- Ag2BaSiTeSe3 [No. 8]: r2SCAN+rVV10 mh at 15° to the (001) plane normal 0.32 mₑ, effective mass of holes in the b direction 0.38 mₑ, hole effective mass mh* at 15° from [100] 0.66 mₑ
- TiZr2Mg3N6 [No. 12]: DFT-r2SCAN effective mass of holes at an angle of 25° to [101] 0.49 mₑ, effective mass of holes in the b direction 0.64 mₑ, effective mass of holes at an angle of 17° to [10−1] 1.4 mₑ